Within r2SCAN+rVV10, trigonal TlKC₄ in P3̄m1 is found to have a solar absorption efficiency of a flat surface of 61 %, a −Re(ε)/Im(ε) at a wavelength of 633 nm of 0.00, a reflectance at 633 nm of 36 % and a ΔR between polarizations at 633 nm of 25 points.
As measured, BaH2 (Pnma) has a density of 4.21 g/cm³ (298 K). hexagonal BaH₂ was studied in r2SCAN+rVV10, where its mass per unit volume equals 4.62 g/cm3, its energy relative to competing phases equals 12 meV atom⁻¹ and its cohesion energy equals 2.95 eV atom⁻¹.
cubic Pt₃YH in Pm3̄m was studied in r²SCAN, where its net magnetization equals 0.00 μB/atom.
tetragonal Au₄CaLi₂ in I4/mmm was studied in GGA-PBE, where its mass per unit volume equals 10.47 g/cm3, its energy relative to competing phases equals 11 meV atom⁻¹, its cohesion energy equals 3.08 eV atom⁻¹ and its DOS(EF) equals 0.28 per eV per atom.
tetragonal As₈O₄ in I4̄2m was studied in r2SCAN with independent particles and HSE06's gap, where its IPA optical dielectric constant equals 6.98, its variation of the optical absorption onset with polarisation equals 0.38 eV, its photovoltaic efficiency limit for an absorber thickness of 500 nm equals 19.5 % and its abs. coeff. (589 nm) equals 1.98 per μm.
tetragonal Ir₂CaSi₂ in I4/mmm (wavelength: 800, thickness: 10) was studied in GGA-PBEsol, where its minimum plasma energy over polarizations equals 4.15 eV, its intermediate-to-maximum principal plasma frequency ratio equals 0.81, its reflectance at 800 nm equals 55 %, its −Re(ε)/Im(ε) at a wavelength of 800 nm equals 0.00, its lightness L* equals 74 and its color coordinate a* equals -4.
Within GGA-PBEsol, tetragonal CuCaSbAs in P4/nmm is found to have a mean atomic volume of 21.2 A^3/atom.
tetragonal Co₄YCaB₄ in P4/mmm was studied in r²SCAN, where its net magnetization equals 0.00 μB/atom.